DFT results

PET-MAD-S 1.6 (machine-learned potential) gives neutral interstitial Ti in Hf2Ti2N3 [P-1, No. 2] (35-atom cell, μ_i = μ_i(pure element)) a formation energy of 6.41 eV. TM predicts that a neutral Si-on-Al antisite (8-fold site) in Fe2AlSi [Pm-3m] (32-atom cell, from the pure elements) (remark: doubtful: it includes the strain energy of another functional's geometry) has a formation energy of -0.80 eV.